DFT results

With ωB97M-V/SMD//B3LYP-D4, we obtain for the second transition state of In-N bond breaking during aqueous etching of InN with HF (modeled by the In(NH$_2$)$_2$(NH$_3$)-NHIn(NH$_2$)$_2$(NH$_3$) cluster) (3 further explicit waters, etchant at 1 mol/L, a path on which the metal first binds the new group; at this point: In-N breaks) an In(central)–N(leaving) Wiberg index of 0.10, an IAO charge on the central In atom of 1.50 e and a q$_{IAO}$(leaving N) of -1.06 e.